AcFeO6Br [No. 149] by r2SCAN → formation energy from the elements -1.34 eV per atom